Computed values

compound & case & functional & remark & result \\
\hline
Mg in place of one Rh atom 4.0 Å below the Rh(110) surface & - & r2SCAN+rVV10 on rescaled rev-vdW-DF2 geometries & the same calculation in rev-vdW-DF2 missed its lab check on pure metals & substitution energy (Mg taken from solid Mg, Rh returned to solid Rh) -0.89 eV; segregation energy (from the like site 5.2 Å deep, negative if this site is favored) -0.06 eV \\
single Hf dopant replacing a host atom 2.2 Å under the W(110) surface & - & rev-vdW-DF2 & this method missed its lab check on pure metals & substitution energy (Hf taken from solid Hf, W returned to solid W) -0.29 eV; segregation energy (from the like site 4.4 Å deep, negative if this site is favored) 0.04 eV \\
Sn in place of one Si atom 4.2 Å below the Ru/Si-terminated CsCl-type RuSi(110) surface & - & BEEF-vdW on rescaled rev-vdW-DF2 geometries & the same calculation in rev-vdW-DF2 missed its lab check on pure metals & substitution energy (Sn taken from solid α-Sn, Si returned to solid Si) 2.27 eV \\
Al in place of one Ti atom in the top plane of the Si/Ti-terminated C54-TiSi2(131) surface & axes a < b < c & RPBE on rescaled rev-vdW-DF2 geometries & the same calculation in rev-vdW-DF2 missed its lab check on pure metals & substitution energy (Al taken from solid Al, Ti returned to solid Ti) 0.88 eV; segregation energy (from the like site 4.6 Å deep, negative if this site is favored) -1.70 eV \\
substitutional Ti at a lattice site 2.0 Å below the ferromagnetic Ni(111) surface & - & r2SCAN+rVV10 on rescaled rev-vdW-DF2 geometries & the same calculation in rev-vdW-DF2 missed its lab check on pure metals & substitution energy (Ti taken from solid Ti, Ni returned to ferromagnetic solid Ni) -1.40 eV; segregation energy (from the like site 4.0 Å deep, negative if this site is favored) -0.19 eV \\
sulfur replacing one host atom in the outermost plane of the aluminum (111) surface & S relaxes off the site & RPBE on rescaled rev-vdW-DF2 geometries & the same calculation in rev-vdW-DF2 missed its lab check on pure metals; metastable, as the impurity lies lower away from the site & substitution energy (S taken from gaseous H2S minus H2, Al returned to solid Al) -0.63 eV; segregation energy (from the like site 4.7 Å deep, negative if this site is favored) -1.49 eV \\
P in place of one Al atom 4.2 Å below the Al/Ni-terminated NiAl(110) surface & - & rev-vdW-DF2 & this method missed its lab check on pure metals & substitution energy (P taken from gaseous PH3 minus 3/2 H2, Al returned to solid Al) 0.85 eV \\
P substituting for one Si atom in the top layer of the Co/Si-terminated CoSi$_2$(110) surface & - & r2SCAN+rVV10 on rescaled rev-vdW-DF2 geometries & the same calculation in rev-vdW-DF2 missed its lab check on pure metals & substitution energy (P taken from gaseous PH3 minus 3/2 H2, Si returned to solid Si) -0.63 eV; segregation energy (from the like site 3.8 Å deep, negative if this site is favored) -0.52 eV \\
Zr in place of one Ni atom 4.0 Å below the Ni/Si-terminated NiSi(111) surface & axes b < a < c & r2SCAN+rVV10 on rescaled rev-vdW-DF2 geometries & the same calculation in rev-vdW-DF2 missed its lab check on pure metals; metastable, as a structure with a displaced host atom lies lower & substitution energy (Zr taken from solid Zr, Ni returned to ferromagnetic solid Ni) 2.19 eV \\
boron replacing one host atom in the outermost plane of the molybdenum (111) surface & - & BEEF-vdW on rescaled rev-vdW-DF2 geometries & the same calculation in rev-vdW-DF2 missed its lab check on pure metals & substitution energy (B taken from gaseous BH3 minus 3/2 H2, Mo returned to solid Mo) -1.02 eV; segregation energy (from the like site 5.2 Å deep, negative if this site is favored) -2.37 eV \\
Si-terminated IrSi(011) slab with Sn substituted at one Si site 1.5 Å below the surface & axes b < a < c & RPBE on rescaled rev-vdW-DF2 geometries & the same calculation in rev-vdW-DF2 missed its lab check on pure metals; metastable, as the impurity lies lower away from the site & substitution energy (Sn taken from solid α-Sn, Si returned to solid Si) 1.78 eV \\
Si substituting for one Al atom at a depth of 2.1 Å in Al/Co-terminated CoAl(110) & - & rev-vdW-DF2 & this method missed its lab check on pure metals & substitution energy (Si taken from solid Si, Al returned to solid Al) -0.31 eV; segregation energy (from the like site 4.1 Å deep, negative if this site is favored) -0.24 eV \\
Cu_Si in the topmost plane of tetragonal WSi$_2$(112) (Si termination) & - & RPBE on rescaled rev-vdW-DF2 geometries & the same calculation in rev-vdW-DF2 missed its lab check on pure metals & substitution energy (Cu taken from solid Cu, Si returned to solid Si) 0.44 eV; segregation energy (from the like site 4.4 Å deep, negative if this site is favored) -1.11 eV \\
Si/Ti-terminated TiSi(210) with one outermost Si atom replaced by As & axes b < c < a & r2SCAN+rVV10 on rescaled rev-vdW-DF2 geometries & the same calculation in rev-vdW-DF2 missed its lab check on pure metals & substitution energy (As taken from gaseous AsH3 minus 3/2 H2, Si returned to solid Si) -1.76 eV; segregation energy (from the like site 5.0 Å deep, negative if this site is favored) -1.33 eV \\
Ag in place of one Rh atom 3.3 Å below the Si-terminated MnP-type RhSi(011) surface & axes b < a < c & BEEF-vdW on rescaled rev-vdW-DF2 geometries & the same calculation in rev-vdW-DF2 missed its lab check on pure metals & substitution energy (Ag taken from solid Ag, Rh returned to solid Rh) 2.25 eV \\
Ge in place of one Sc atom in the top plane of the Sc-terminated ScSi(010) surface & axes c < a < b & BEEF-vdW on rescaled rev-vdW-DF2 geometries & the same calculation in rev-vdW-DF2 missed its lab check on pure metals; run without spin, though it may be magnetic & substitution energy (Ge taken from solid Ge, Sc returned to solid Sc) 1.95 eV \\